r²SCAN gives the (001) facet of Al3Os2 (space group I4/mmm) a surface energy of 1.53 J/m2.